We ran DFT (r2SCAN) on a Ru$_4$TaHf$_3$(104) slab (space group P4/mmm) and found that its surface energy σ is 2.34 J m-2. We ran DFT (r2SCAN) on the (01-11) surface of MgCd4O5 (space group P3m1) (remark: may be polar) and found that its surface energy σ is 0.98 J m-2. We ran DFT (r2SCAN) on the (01-18) surface of Hf2ZrCo9 (space group R-3m) and found that its surface energy σ is 2.41 J m-2. We ran r2SCAN+rVV10 on an In$_2$Mg$_3$S$_6$(10-14) slab (space group R3) (remark: perhaps lowered by a distortion) and found that its surface energy σ is 0.76 J m-2. When a MgAg$_2$SiTeSe$_3$(110) slab (space group Cm) is calculated with DFT (r2SCAN), the surface energy σ is 0.32 J m-2. When a PrCaSi$_3$(131) slab (space group Cmcm) is calculated with DFT (r2SCAN), the surface energy σ is 0.73 J m-2. When a CaGeO$_3$ garnet(001) slab is calculated with DFT (r2SCAN) (remark: may be polar), the surface energy σ is 1.37 J m-2. We ran DFT (r2SCAN) on a SnNa$_4$O$_3$(11-1) slab (space group Cc) (remark: may be polar) and found that its surface energy σ is 0.57 J m-2. When a ZnNi$_3$Sc$_3$(131) slab (space group Cmcm) (treated as non-magnetic) is calculated with DFT (r2SCAN), the surface energy σ is 1.65 J m-2. When a double perovskite ReSr$_2$LiO$_6$(100) slab (space group I4/m) is calculated with r2SCAN+rVV10, the surface energy σ is 0.93 J m-2. We ran r2SCAN+rVV10 on a ScAsTe(101) slab (space group Pnma) and found that its surface energy σ is 0.72 J m-2. When an IrMg$_4$Ca(001) slab (space group Pmma) is calculated with DFT (PBEsol), the surface energy σ is 0.81 J m-2. We ran DFT (r2SCAN) on a Fe$_4$Mn(100) slab (space group Fmmm) and found that its surface energy σ is 1.99 J m-2. We ran DFT (r2SCAN) on a Zr$_8$C$_3$O$_2$(10-1) slab (space group C2/m) and found that its surface energy σ is 1.78 J m-2. We ran DFT (r2SCAN) on a Pt$_2$OsTh$_3$(010) slab (space group Pnma) and found that its surface energy σ is 0.97 J m-2. We ran r2SCAN+rVV10 on a Sc$_7$P$_3$(10-12) slab (space group P6$_3$mc) and found that its surface energy σ is 1.49 J m-2. We ran DFT (r2SCAN) on a Zr$_6$N(21-31) slab (space group P-31m) and found that its surface energy σ is 1.88 J m-2. We ran DFT (r2SCAN) on a MnSrTeO$_6$(0001) slab (space group P312) and found that its surface energy σ is 1.04 J m-2. We ran DFT (r2SCAN) on a Ga$_9$Cu$_2$Y$_3$(123) slab (space group Immm) and found that its surface energy σ is 1.06 J m-2. When a ZnCd$_3$Se$_4$(100) slab (space group P-43m) is calculated with DFT (r2SCAN), the surface energy σ is 0.50 J m-2. We ran DFT (r2SCAN) on a Ga$_2$Co$_3$Mn$_3$(10-17) slab (space group R3m) and found that its surface energy σ is 2.23 J m-2. When a Cd$_7$Ag(331) slab (space group Fm-3m) is calculated with DFT (r2SCAN), the surface energy σ is 0.53 J m-2. We ran DFT (r2SCAN) on a tetragonal WMgSr$_2$O$_6$(112) slab (remark: perhaps lowered by a distortion) and found that its surface energy σ is 1.22 J m-2. We ran DFT (r2SCAN) on the (331) surface of Heusler Co2MnGa (space group Fm-3m) and found that its surface energy σ is 2.22 J m-2.